* α-quartz silicon(IV) oxide, C dopant on a Si site complexed with a F dopant on an O site, charge 0, spin 1/2, about C1 symmetry, nucleus: O with 2 Si at 1.61 Å, 3.76 Å from the atom with the most spin: r2SCAN on HSE06 geometries quadrupole coupling eQVzz/h of ¹⁷O -5.30 MHz, net spin on the atom (in its Voronoi cell) 0.004 electrons
* α-Al2O3 (R-3c), Si on Al's site next to a vacancy of Al, charge 0, spin 1, about C1 symmetry, nucleus: O with 3 Al at 1.77 to 1.85 Å, 3.11 Å from the atom with the most spin: r2SCAN on HSE06 geometries (remark: the sign means little, as η is near 1) quadrupole coupling eQVzz/h of ¹⁷O -0.96 MHz
* HfZrO4 (Pc), Fe on Hf's site, polar orthorhombic phase, Hf and Zr in alternate (001) planes, charge +2, spin 2, about C1 symmetry, nucleus: O with 1 Fe at 1.87 Å, 1 Hf at 2.14 Å and 2 Zr at 2.16 to 2.35 Å, 1.87 Å from the atom with the most spin: r2SCAN on HSE06 geometries (remark: a lower, rearranged state exists; the ground state is unsure) quadrupole coupling eQVzz/h of ¹⁷O -4.57 MHz, net spin on the atom (in its Voronoi cell) -0.016 electrons
* monoclinic ZrO2 (P21/c), interstitial H, charge 0, spin 1/2, about C1 symmetry, nucleus: O with 4 Zr at 2.15 to 2.24 Å, 2.2 Å from the atom with the most spin: r2SCAN on HSE06 geometries (remark: this charge is never the stable one) quadrupole coupling eQVzz/h of ¹⁷O -0.73 MHz, net spin on the atom (in its Voronoi cell) 0.033 electrons
* monoclinic hafnium dioxide (P21/c), Cr dopant on a Hf site, charge -1, spin 3/2, about C1 symmetry, nucleus: O with 1 Cr at 2.09 Å and 3 Hf at 2.13 to 2.24 Å, 2.09 Å from the atom with the most spin: r2SCAN on HSE06 geometries quadrupole coupling eQVzz/h of ¹⁷O -1.81 MHz, net spin on the atom (in its Voronoi cell) 0.011 electrons
* hafnium(IV) silicate (HfSiO4) (I41/amd), N dopant on an O site complexed with a missing O atom, charge +2, spin 1/2, about Cs symmetry, nucleus: O with 1 Si at 1.63 Å and 2 Hf at 2.14 to 2.19 Å, 2.95 Å from the atom with the most spin, mean of 2 alike: DD-PBE0 on HSE06 geometries (remark: the sign means little, as η is near 1) quadrupole coupling eQVzz/h of ¹⁷O -2.67 MHz